Calculated properties

Task: estimate the HSEsol result for BaPdHgIn (R3m).
Answer: second-order elastic constant C13 28.31 GPa, second-order elastic constant C33 53.56 GPa, second-order elastic constant C44 11.92 GPa, Poisson's ratio (Voigt–Reuss–Hill average) 0.368, polycrystalline longitudinal sound velocity 2.841 km s⁻¹ and transverse wave speed cT in a polycrystalline solid 1.297 km s⁻¹

Q: What does PBEsol give for Cd2 Mg1 Se5 Zn2 (#119)?
A: The second-order elastic constant C13 is 48.02 GPa, the second-order elastic constant C33 is 72.99 GPa, the second-order elastic constant C44 is 26.05 GPa, the Poisson's ratio (Voigt–Reuss–Hill average) is 0.346, the polycrystalline longitudinal sound velocity is 3.995 km s⁻¹ and the transverse wave speed cT in a polycrystalline solid is 1.940 km s⁻¹.

Q: What does PBEsol give for Ca2 Co1 O3 (#164)?
A: The second-order elastic constant C13 is 88.82 GPa, the second-order elastic constant C33 is 235.5 GPa, the second-order elastic constant C44 is 72.82 GPa, the largest on-site spin moment is 2.538 μ_B, the Poisson's ratio (Voigt–Reuss–Hill average) is 0.352 and the polycrystalline longitudinal sound velocity is 6.787 km s⁻¹.

Q: What does HSE06+D3(BJ) give for Na2ThBr6 (P-31m)?
A: The second-order elastic constant C13 is 7.32 GPa, the second-order elastic constant C33 is 22.68 GPa, the second-order elastic constant C44 is 5.73 GPa and the Poisson's ratio (Voigt–Reuss–Hill average) is 0.280.

Q: What does SG4 give for Cu1 Ga3 P2 Se2 (#115)?
A: The second-order elastic constant C13 is 60.87 GPa, the second-order elastic constant C33 is 112.0 GPa, the second-order elastic constant C44 is 48.49 GPa, the Poisson's ratio (Voigt–Reuss–Hill average) is 0.290, the polycrystalline longitudinal sound velocity is 5.103 km s⁻¹ and the transverse wave speed cT in a polycrystalline solid is 2.776 km s⁻¹.

Task: estimate the PBEsol result for Ag3 S3 Se1 V1 (#160).
Answer: second-order elastic constant C13 23.23 GPa, second-order elastic constant C33 36.35 GPa, second-order elastic constant C44 16.07 GPa, Poisson's ratio (Voigt–Reuss–Hill average) 0.322, polycrystalline longitudinal sound velocity 3.173 km s⁻¹ and transverse wave speed cT in a polycrystalline solid 1.625 km s⁻¹

Q: What does HSE06+D3(BJ) give for Mo1 S3 Te1 Zr1 (#156)?
A: The second-order elastic constant C13 is 15.32 GPa, the second-order elastic constant C33 is 90.15 GPa, the second-order elastic constant C44 is 18.83 GPa, the largest on-site spin moment is 0.350 μ_B and the Poisson's ratio (Voigt–Reuss–Hill average) is 0.338.

Task: estimate the PBEsol result for PbZnSSe (P3m1).
Answer: second-order elastic constant C13 38.97 GPa, second-order elastic constant C33 83.09 GPa, second-order elastic constant C44 23.36 GPa, Poisson's ratio (Voigt–Reuss–Hill average) 0.317, polycrystalline longitudinal sound velocity 3.617 km s⁻¹ and transverse wave speed cT in a polycrystalline solid 1.871 km s⁻¹

Task: estimate the HSE06 result for Al1 In1 Sc1 Y1 (#99).
Answer: second-order elastic constant C13 62.02 GPa, second-order elastic constant C33 80.96 GPa, second-order elastic constant C44 64.81 GPa and Poisson's ratio (Voigt–Reuss–Hill average) 0.298

Q: What does PBEsol give for Ag1 Ga1 La1 Ni1 (#160)?
A: The second-order elastic constant C13 is 64.15 GPa, the second-order elastic constant C33 is 97.30 GPa, the second-order elastic constant C44 is 28.63 GPa, the Poisson's ratio (Voigt–Reuss–Hill average) is 0.354, the polycrystalline longitudinal sound velocity is 3.923 km s⁻¹ and the transverse wave speed cT in a polycrystalline solid is 1.863 km s⁻¹.

Task: estimate the r2SCAN+rVV10 result for Ge1 S3 Sn1 (#148) (remark: doubtful: it relaxed to a cell whose proportions differ from the given one's by over 8%).
Answer: second-order elastic constant C13 18.54 GPa, second-order elastic constant C33 18.14 GPa, second-order elastic constant C44 11.40 GPa and Poisson's ratio (Voigt–Reuss–Hill average) 0.282

Q: What does rev-vdW-DF2 give for BaHfAs2 (R-3m)?
A: The second-order elastic constant C13 is 47.56 GPa, the second-order elastic constant C33 is 123.3 GPa, the second-order elastic constant C44 is 55.20 GPa, the Poisson's ratio (Voigt–Reuss–Hill average) is 0.247, the polycrystalline longitudinal sound velocity is 4.101 km s⁻¹ and the transverse wave speed cT in a polycrystalline solid is 2.376 km s⁻¹.